Formula, Space group, Case, Theory, Mean electron effective mass [electron masses]
LiGaO2, P4/mmm, -1.6% uniaxial strain along [001], PW91, 0.22